L11 PdAg; PET-MAD-S 1.6 (machine-learned potential); E_f: 0.0 eV atom⁻¹